Calculated properties

monoclinic ordered AlSe0.625S0.375 in Pm, #6, (001)-plane biaxial strain: +1.6%; PBE+D3 (remark: doubtful); m_e* 0.48 m0
monoclinic ordered Sn0.5Si0.5O2 in P2, #3, (100)-plane biaxial strain: +2.4%, cell clamped out of plane; vdW-DF-cx; m_e* 0.49 m0
monoclinic ordered Ge0.25Si0.75O2 in P2/m, #10, constrained to the SnSi3O8 lattice; PBE; m_e* 0.35 m0
rhombohedral ScAl3O6 in R3, #146; TPSS; m_e* 2.48 m0
monoclinic WO3 in P21/c, #14, uniaxially strained by -1% along [010]; PBEsol (remark: doubtful); m_e* 0.40 m0; vs experiment: unstrained WO3 (P21/c): electron mass = 0.9 m_e (298 K, approximate value)
monoclinic WSSe in Cm, #8, (100)-plane biaxial strain: +1.6%; GFN1-xTB (tight binding); m_e* 0.66 m0
SrCaTi2O6 in I-42m, -1.2% biaxial strain in the (001) plane; BLYP (remark: doubtful); m_e* 0.86 m0
tetragonal PbTiO3 in P4mm; PBE (remark: doubtful); m_e* 1.05 m0